Simulation summary

At the transition-state theory on optB88-vdW//r2SCAN+rVV10 level, the reaction O-H* + CoCp(CO)2 → O-Co(CO)2* + CpH (CoCp(CO)2 = dicarbonyl(cyclopentadienyl)cobalt) on OH-terminated amorphous SiO2 (4.1 OH nm⁻²) (1.45 nm² cell, gas at 10 Pa) (remark: r2SCAN+rVV10 missed its lab check on sticking probabilities; a lower path may exist; one patch of a glass that a learned potential made; other bonds change too; the slab has a lower form) shows an Arrhenius parameter Ea for the rate constant from the adsorbed state at 250 °C of 1.83 eV, a log k (base 10, k in s⁻¹) for the surface reaction from the adsorbed state at 250 °C of -4.5, a base-10 logarithm of the reverse rate coefficient in s⁻¹ at 250 °C of 5.9 and a log10 of the reaction probability at 250 °C of -12.3.